Simulation summary

Be₄CdTe₅ (C2, monoclinic) | an optimally tuned hybrid (PBE-based, with a spin-orbit correction) | theoretical band gap indirectness (E_dir − Eg) from the optimally tuned hybrid 0.03 eV
sphalerite-type CdSe | an optimally tuned hybrid (PBE-based, with a spin-orbit correction) | theoretical band gap indirectness (E_dir − Eg) from the optimally tuned hybrid 0.00 eV
Be₁₂MgC₅N₂ (R-3m, rhombohedral) | an optimally tuned hybrid (PBE-based) | theoretical band gap indirectness (E_dir − Eg) from the optimally tuned hybrid 2.14 eV | tuned short-range exact-exchange mixing parameter 27.6 % | spread of the Wannier function used for tuning 1.89 Å²
BiK₃Se₃ (P2₁3, cubic) | an optimally tuned hybrid (PBE-based, with a spin-orbit correction) | theoretical band gap indirectness (E_dir − Eg) from the optimally tuned hybrid 0.00 eV